Computed values

BN [F-43m], vacancy of N next to interstitial H, charge +1, spin 1/2, about C3v symmetry by PBEsol on HSE06 geometries -> total boron spin population 0.69 electrons, total hydrogen spin population 0.16 electrons, total nitrogen spin population 0.15 electrons